Computed values

Ti occupying a Cu site at the coincidence-site-lattice Σ5 (310)[001] symmetric tilt boundary in θ-CuAl2, one solute atom per 0.91 nm² by r2SCAN (remark: not checked against measurements; a lower, rearranged form isn't counted) → minimum segregation energy over all sites, relative to a substitutional site in bulk CuAl2 (negative if bound) -0.47 eV